Q: What does r²SCAN give for an O atom (bonded to 1 Ga and 2 Zn; 2.86 Å from the defect) at an O vacancy holding one H (charge -1; as H on metal; the missing O was bonded to 1 In and 2 Ga; nearest metals Ga at 1.9 Å, Ga at 1.9 Å, Zn at 3.0 Å, Ga at 3.1 Å and Ga at 3.2 Å) in amorphous In-Ga-Zn oxide (In:Ga:Zn = 1:2:1) (remark: not checked against measurements; a learned potential made the glass; it may ionize in a larger cell; metals trap two of the electrons, and in HSE06 such forms are almost never as stable as charge +1; includes a lasting rearrangement of the glass; without the cell's charged background, about 0.2 eV higher per unit of positive charge; with the core hole its sign may differ)?
A: The initial-state oxygen 1s core-electron binding energy minus its mean value in the film without defects is -0.31 eV and the O 1s binding energy shift in the initial-state approximation, relative to the same atom without the defect is 0.14 eV.